Calculated properties

a-GaZnO (Ga:Zn = 1:1), hydroxyl's O at interstitial H (charge -1; with two electrons trapped on metals) | LAK on r2SCAN geometries (remark: such values missed their lab check; a learned potential made the glass; some sites may ionize in a larger cell; most sites include a lasting rearrangement of the glass) | ¹⁷O NMR quadrupolar coupling magnitude abs(C_Q), averaged over 33 sites: 5.67 MHz | lowest absolute value of C_Q(¹⁷O) across 33 sites: 3.08 MHz | maximum magnitude of the ¹⁷O quadrupolar coupling constant C_Q over 33 sites: 7.40 MHz | standard deviation (1σ) of the magnitude of the ¹⁷O quadrupolar coupling constant C_Q over 33 sites: 1.21 MHz | 12-site mean of the magnitude of C_Q = eQV_zz/h for O-17 bound to 1 Ga and 1 Zn: 6.13 MHz | 8-site mean of the magnitude of C_Q = eQV_zz/h for O-17 bound to 1 Ga and 2 Zn: 5.36 MHz
amorphous mixed oxide of indium, gallium and zinc in the atomic proportions 3:1:1, hydroxyl's O at interstitial H (charge -1; with two electrons trapped on metals) | LAK on r2SCAN geometries (remark: such values missed their lab check; a learned potential made the glass; most sites may ionize in a larger cell; some sites aren't minima in HSE06; most sites include a lasting rearrangement of the glass; most sites are probably less stable than at charge +1) | 4-site mean of the magnitude of C_Q = eQV_zz/h for O-17 bound to 1 In and 2 Zn: 4.55 MHz
amorphous mixed oxide of indium, gallium and zinc in the atomic proportions 2:3:1, hydroxyl's O at interstitial H (charge -1; with two electrons trapped on metals) | HSE06 on r2SCAN geometries (remark: such values missed their lab check; a learned potential made the glass; some sites may ionize in a larger cell; some sites aren't minima in HSE06; some sites include a lasting rearrangement of the glass; most sites are probably less stable than at charge +1) | 4-site mean of the magnitude of C_Q = eQV_zz/h for O-17 bound to 2 In and 1 Zn: 4.67 MHz | average of abs(C_Q) for oxygen-17 over the 3 sites where it is bound to 3 In: 5.25 MHz | 7-site mean of the magnitude of C_Q = eQV_zz/h for O-17 bound to 1 In and 1 Ga: 6.18 MHz | 3-site mean of the magnitude of C_Q = eQV_zz/h for O-17 bound to 1 In and 1 Zn: 5.66 MHz
amorphous Ga-Zn oxide (Ga:Zn = 2:1), O atom (of those within 4 Å) whose 1s level changes most at an O vacancy (charge 0) | r2SCAN (remark: such values missed their lab check; a learned potential made the glass; some sites include a lasting rearrangement of the glass) | ¹⁷O NMR quadrupolar coupling magnitude abs(C_Q), averaged over 32 sites: 4.95 MHz | lowest absolute value of C_Q(¹⁷O) across 32 sites: 2.10 MHz | maximum magnitude of the ¹⁷O quadrupolar coupling constant C_Q over 32 sites: 7.04 MHz | standard deviation (1σ) of the magnitude of the ¹⁷O quadrupolar coupling constant C_Q over 32 sites: 1.09 MHz | 11-site mean of the magnitude of C_Q = eQV_zz/h for O-17 bound to 2 Ga and 1 Zn: 5.33 MHz | average of abs(C_Q) for oxygen-17 over the 13 sites where it is bound to 3 Ga: 5.22 MHz
a-InGaO (In:Ga = 1:1), O atom (of those within 4 Å) whose 1s level changes most at an O vacancy holding two H (charge 0) | HSE06 on r2SCAN geometries (remark: such values missed their lab check; a learned potential made the glass; some sites include a lasting rearrangement of the glass) | ¹⁷O NMR quadrupolar coupling magnitude abs(C_Q), averaged over 8 sites: 3.93 MHz | lowest absolute value of C_Q(¹⁷O) across 8 sites: 1.98 MHz | maximum magnitude of the ¹⁷O quadrupolar coupling constant C_Q over 8 sites: 6.16 MHz | standard deviation (1σ) of the magnitude of the ¹⁷O quadrupolar coupling constant C_Q over 8 sites: 1.29 MHz